First-principles data

crystal, symmetry, case, method, result
K-Ag compound KAg, R-3m, (0001) slab, r²SCAN+rVV10, vacuum work function 2.18 eV
magnesium cadmium zinc selenide Mg2CdZn2Se5, Imm2, -, r2SCAN, ρ 4.52 g/cc; formation energy with respect to competing phases 13 meV atom⁻¹; atomization energy per atom 3.08 eV/atom